DFT results

Crystal	Space group	Theory	Result
cubic TiTaNb2	F-43m, no. 216	r2SCAN meta-GGA	N(EF) including spin-orbit coupling 1.42 per eV per atom; cohesive energy with SOC 6.17 eV per atom
orthorhombic HfNbSi2	Pmc2_1, no. 26	r2SCAN meta-GGA	N(EF) including spin-orbit coupling 0.42 per eV per atom; cohesive energy with SOC 6.14 eV per atom
orthorhombic Ba6Sr2Ir	Immm, no. 71	r2SCAN meta-GGA	N(EF) including spin-orbit coupling 0.85 per eV per atom
monoclinic Ta6Nb2Au	C2/m, no. 12	r2SCAN meta-GGA	N(EF) including spin-orbit coupling 0.78 per eV per atom